Ti$_3$VC$_4$ [R-3m, #166]
functional: r2SCAN
average surface energy γ$_{avg}$ of the Wulff particle: 1.59 J m-2
largest {hkl} Wulff area fraction: 100 %
flatness of the Wulff polyhedron: 1
elongation ratio of the Wulff shape: 1
sphericity of the Wulff shape: 0.81
nanoparticle formation energy (size 5 nm): -0.730 eV/atom

Ca3Cd4Sn4 [Immm], face: (0 0 1)
functional: r2SCAN+rVV10
average surface energy γ$_{avg}$ of the Wulff particle: 0.74 J m-2
largest {hkl} Wulff area fraction: 34 %
flatness of the Wulff polyhedron: 1.085
elongation ratio of the Wulff shape: 1.05
sphericity of the Wulff shape: 0.96
nanoparticle formation energy (size 5 nm): -0.309 eV/atom

BiSbS$_3$ [Pnma, #62]
functional: r2SCAN+rVV10
average surface energy γ$_{avg}$ of the Wulff particle: 0.36 J m-2
largest {hkl} Wulff area fraction: 33 %
flatness of the Wulff polyhedron: 1.58
elongation ratio of the Wulff shape: 1.07
sphericity of the Wulff shape: 0.88
nanoparticle formation energy (size 5 nm): -0.308 eV/atom

Y$_3$GaO$_6$ [Ia-3, #206]
functional: r2SCAN
average surface energy γ$_{avg}$ of the Wulff particle: 0.771 J m-2
flatness of the Wulff polyhedron: 1
elongation ratio of the Wulff shape: 1
nanoparticle formation energy (size 5 nm): -3.213 eV/atom

thortveitite (Sc$_2$Si$_2$O$_7$)
functional: r2SCAN+rVV10
average surface energy γ$_{avg}$ of the Wulff particle: 1.38 J m-2
largest {hkl} Wulff area fraction: 42 %
flatness of the Wulff polyhedron: 1.3
elongation ratio of the Wulff shape: 1.091
sphericity of the Wulff shape: 0.90
nanoparticle formation energy (size 5 nm): -3.359 eV/atom

Sc$_4$Sb$_3$S [R-3m, #166]
functional: r2SCAN+rVV10
average surface energy γ$_{avg}$ of the Wulff particle: 0.71 J m-2
largest {hkl} Wulff area fraction: 96 %
flatness of the Wulff polyhedron: 1
elongation ratio of the Wulff shape: 1.02
sphericity of the Wulff shape: 0.81
nanoparticle formation energy (size 5 nm): -1.190 eV/atom

Sc$_3$SnO [Cmcm, #63]
functional: r2SCAN+rVV10
average surface energy γ$_{avg}$ of the Wulff particle: 1.446 J m-2
largest {hkl} Wulff area fraction: 26 %
flatness of the Wulff polyhedron: 1.06
elongation ratio of the Wulff shape: 1.04
sphericity of the Wulff shape: 0.95
nanoparticle formation energy (size 5 nm): -1.490 eV/atom

CaGaN [P4/nmm]
functional: r2SCAN+rVV10
average surface energy γ$_{avg}$ of the Wulff particle: 0.88 J m-2
largest {hkl} Wulff area fraction: 68 %
flatness of the Wulff polyhedron: 1
elongation ratio of the Wulff shape: 1.35
sphericity of the Wulff shape: 0.82
nanoparticle formation energy (size 5 nm): -0.781 eV/atom

La2NiGaSi2 [Pmm2]
functional: r2SCAN
average surface energy γ$_{avg}$ of the Wulff particle: 1.13 J m-2
flatness of the Wulff polyhedron: 1.024
elongation ratio of the Wulff shape: 1.04
sphericity of the Wulff shape: 0.91
nanoparticle formation energy (size 5 nm): -0.614 eV/atom

Fe$_5$Zn$_3$ [R-3m, #166]
functional: r2SCAN
average surface energy γ$_{avg}$ of the Wulff particle: 1.937 J m-2
flatness of the Wulff polyhedron: 1.04
elongation ratio of the Wulff shape: 1
sphericity of the Wulff shape: 0.97
nanoparticle formation energy (size 5 nm): 0.225 eV/atom

Mn$_3$Fe [P4/mmm, #123]
functional: r2SCAN
average surface energy γ$_{avg}$ of the Wulff particle: 2.027 J m-2
largest {hkl} Wulff area fraction: 30 %
flatness of the Wulff polyhedron: 1.02
elongation ratio of the Wulff shape: 1
sphericity of the Wulff shape: 0.97
nanoparticle formation energy (size 5 nm): 0.255 eV/atom

PtV2S7 [C2/m]
functional: r2SCAN+D4
average surface energy γ$_{avg}$ of the Wulff particle: 0.30 J m-2
largest {hkl} Wulff area fraction: 43 %
flatness of the Wulff polyhedron: 2.18

BaScO$_3$ [Pm-3m, #221]
functional: PBEsol
remark: with most of the surface rearranged
average surface energy γ$_{avg}$ of the Wulff particle: 0.815 J m-2
flatness of the Wulff polyhedron: 1
elongation ratio of the Wulff shape: 1
sphericity of the Wulff shape: 0.97
nanoparticle formation energy (size 5 nm): -2.790 eV/atom

Mg$_2$HgCdSe$_4$ [Pmn2$_1$, #31]
functional: r2SCAN+rVV10
average surface energy γ$_{avg}$ of the Wulff particle: 0.49 J m-2
largest {hkl} Wulff area fraction: 26 %
flatness of the Wulff polyhedron: 1.19
nanoparticle formation energy (size 5 nm): -0.846 eV/atom

SnGe$_2$As$_3$ [P-3m1, #164]
functional: r2SCAN+rVV10
remark: with most of the surface rearranged
average surface energy γ$_{avg}$ of the Wulff particle: 0.443 J m-2
largest {hkl} Wulff area fraction: 74 %
flatness of the Wulff polyhedron: 1
elongation ratio of the Wulff shape: 1.57
sphericity of the Wulff shape: 0.87
nanoparticle formation energy (size 5 nm): 0.140 eV/atom

Zr$_4$CN$_3$ [R-3m, #166]
functional: PBEsol
average surface energy γ$_{avg}$ of the Wulff particle: 1.669 J m-2
largest {hkl} Wulff area fraction: 99 %
flatness of the Wulff polyhedron: 1
elongation ratio of the Wulff shape: 1
sphericity of the Wulff shape: 0.81
nanoparticle formation energy (size 5 nm): -1.513 eV/atom

Ti$_2$Zn$_2$In [P4/m, #83]
functional: r2SCAN+rVV10
average surface energy γ$_{avg}$ of the Wulff particle: 1.69 J m-2
flatness of the Wulff polyhedron: 1
elongation ratio of the Wulff shape: 1.06
sphericity of the Wulff shape: 0.94
nanoparticle formation energy (size 5 nm): 0.017 eV/atom

Ca2Zn5Ge [P21/m]
functional: r2SCAN+rVV10
average surface energy γ$_{avg}$ of the Wulff particle: 1.08 J m-2
largest {hkl} Wulff area fraction: 18 %
flatness of the Wulff polyhedron: 1.112
elongation ratio of the Wulff shape: 1.03
sphericity of the Wulff shape: 0.95
nanoparticle formation energy (size 5 nm): -0.187 eV/atom

Zr$_3$ON [C2/m, #12]
functional: r2SCAN
average surface energy γ$_{avg}$ of the Wulff particle: 1.57 J m-2
largest {hkl} Wulff area fraction: 47 %
flatness of the Wulff polyhedron: 1.11
elongation ratio of the Wulff shape: 1.03
sphericity of the Wulff shape: 0.89
nanoparticle formation energy (size 5 nm): -1.709 eV/atom

α-quartz SiO2 [P3221]
functional: r2SCAN
average surface energy γ$_{avg}$ of the Wulff particle: 1.26 J m-2
largest {hkl} Wulff area fraction: 100 %
flatness of the Wulff polyhedron: 1.11
elongation ratio of the Wulff shape: 1
sphericity of the Wulff shape: 0.81
nanoparticle formation energy (size 5 nm): -2.873 eV/atom
measured: mean surface energy = 0.78 J/m² (quartz, powder)

HgGaSbTe [Pmn2$_1$, #31]
functional: r2SCAN+rVV10
average surface energy γ$_{avg}$ of the Wulff particle: 0.38 J m-2
largest {hkl} Wulff area fraction: 44 %
flatness of the Wulff polyhedron: 1.531
elongation ratio of the Wulff shape: 1.21
sphericity of the Wulff shape: 0.88
nanoparticle formation energy (size 5 nm): -0.093 eV/atom

Cu2MgSiTe4 [I-42m]
functional: r2SCAN
average surface energy γ$_{avg}$ of the Wulff particle: 0.40 J m-2
largest {hkl} Wulff area fraction: 28 %
flatness of the Wulff polyhedron: 1.273
elongation ratio of the Wulff shape: 1
sphericity of the Wulff shape: 0.94
nanoparticle formation energy (size 5 nm): -0.252 eV/atom

BaHfN$_2$ [P4/nmm, #129]
functional: PBEsol
average surface energy γ$_{avg}$ of the Wulff particle: 0.90 J m-2
largest {hkl} Wulff area fraction: 45 %
flatness of the Wulff polyhedron: 1.83
elongation ratio of the Wulff shape: 1
sphericity of the Wulff shape: 0.84
nanoparticle formation energy (size 5 nm): -1.301 eV/atom

Hf$_2$ZnN [P6$_3$/mmc, #194]
functional: r2SCAN
remark: with most of the surface rearranged
average surface energy γ$_{avg}$ of the Wulff particle: 1.826 J m-2
largest {hkl} Wulff area fraction: 30 %
flatness of the Wulff polyhedron: 1
elongation ratio of the Wulff shape: 1.18
sphericity of the Wulff shape: 0.94
nanoparticle formation energy (size 5 nm): -0.814 eV/atom